formula; space group; functional; volume [Å³ per atom]
Be₂Zn₂P₃ (beryllium zinc phosphide); R3̄m, #166; r²SCAN; 16.1
LiCoAl₂ intermetallic; Fm3̄m, #225; r²SCAN; 12.3
UTc₂Si (uranium technetium silicide); Fm3̄m, #225; r²SCAN; 16.2
Ra₃Ba₂Ge₃ (radium barium germanide); I4̄2m, #121; r²SCAN; 40.2
BaMn2Sb2; I4/mmm; r2SCAN+rVV10; 27.6
Th3In5; Cmcm; GGA-PBE; 28.0
LiGeBr₃; P1, #1; r²SCAN; 29.6
Mg₂InGa intermetallic; P4/mmm, #123; r²SCAN; 20.6
Ba₃MnN₃ (barium manganese nitride); P6₃/m, #176; r2SCAN+rVV10; 22.2
KTlTe₃ (potassium thallium telluride); C2/c, #15; r2SCAN+rVV10; 35.0
AcTaO4; Cmc21; r²SCAN; 14.2
Ti₂Pd₃Pt₃ intermetallic; R3̄m, #166; r²SCAN; 14.9